## α-AlF3 [R-3c], W on Al's site, in the growth that favours it most, with chemical potentials relative to the elements of 0 eV for W and -5.36 eV for Al
r2SCAN with HSE06 band edges results
remark: not checked against measurements
formation energy at the VBM for charge state +1: -3.73 eV
formation energy at the VBM for charge state 0: 1.78 eV
formation energy at the VBM for charge state -1: 11.53 eV
formation energy with the Fermi level at midgap: 1.53 eV